Ir3InAl2 intermetallic [P4/mmm], silicon-for-indium substitution (Si_{In}), 1/4 substitution by HLE17 (remark: doubtful) -> density of states within about 0.4 eV of the Fermi level 0.263 states/eV per atom
strontium scandium iron oxide Sr3ScFe2O9 [P-3m1] by hybrid DFT (HSE06) -> density of states within about 0.4 eV of the Fermi level 0.109 states/eV per atom, spin polarisation near the Fermi level 97.11 %, largest spin moment on one atom 3.264 μB
NbIr5Ga4 [P4/mmm], (110) surface, 8.3 Å film by DFT-PBEsol (remark: doubtful) -> density of states within about 0.2 eV of the Fermi level 0.600 states/eV per atom
GeO2 [Pnma], gallium-for-germanium substitution (Ga_{Ge}), 1/8 substitution by DFT (r2SCAN) -> lattice constant a 4.812 Å, lattice constant b 3.679 Å, lattice constant c 8.179 Å, mean distance from the doped site to its 5 nearest neighbours 1.917 Å, change in volume per atom 0.207 %
SrCa8Mg4 intermetallic [C2/m], tantalum-for-calcium substitution (Ta_{Ca}) (14-fold site), 1/16 substitution by DFT (LDA) (remark: doubtful: it includes the strain energy of another functional's geometry) -> substitution energy 3.54 eV
lanthanum nickel telluride La5NiTe2 [Pbam], (010) slab, thickness t = 18.8 Å by DFT-PBEsol -> work function 2.84 eV
Ta4C2SbAs [P-6m2], Al substituting for As, 1 in 4 by hybrid DFT (HSE06) -> density of states within about 0.4 eV of the Fermi level 0.329 states/eV per atom
Hf2Se3Te [Pm], sheet, 2 layers by HSE06+D3 -> electron affinity 4.85 eV